| formula | space group | system | functional | volume [Å³/atom] |
|---|---|---|---|---|
| rhombohedral Al3 B4 Ca2 Ga1 O14 | R3, #146 | - | SevenNet-0 (machine-learned potential) | 13.6 |
| Fe2PdAl2B2 | Cmmm | - | PET-OMat-S (machine-learned potential) | 10.6 |
| tetragonal Br5 Cs2 Na1 Nb1 O1 | I4mm, #107 | - | DFT-r2SCAN | 31.2 |
| monoclinic Ag1 Au1 S8 V4 | Cm, #8 | at p = 3 GPa | SevenNet-0 (machine-learned potential) | 18.5 |